We ran r2SCAN meta-GGA on an N vacancy with added 2 F near the interface of SiO2 on the polar faces of GaN (1.3 Å into the GaN from interface 1, the Ga face, (0001), of GaN against SiO2) (remark: one site in one model; the defect moves or rebonds away from this site; includes a wider rearrangement of the stack; a lower state of another sort isn't counted; its rebonding leaves an atom further out short of a bond; not checked against measurements) and found that its binding energy (positive if bound) relative to 2 separate atoms of interstitial F 4.9 Å into the GaN (Fermi level at the VBM of GaN) is 7.68 eV and its binding energy (positive if bound) relative to 2 separate atoms of interstitial F 4.9 Å into the GaN (Fermi level at mid-gap of GaN) is 7.68 eV.